DFT results

TaRhP [P-62m] | PBEsol (remark: without LO-TO splitting) | highest phonon wavenumber at q = 0 (without LO–TO splitting): 415 cm⁻¹